Crystal  Space group  System  Functional  Total magnetic moment per atom [μ_B/atom]
CoPt₃Ni₃(010)  Imm2  9.0 Å film  r²SCAN  0.82
NbNi₈  -  (100)-cut slab, about 11 Å thick ({110} on the underlying cubic axes), with Cu for the outermost Ni  r²SCAN  0.15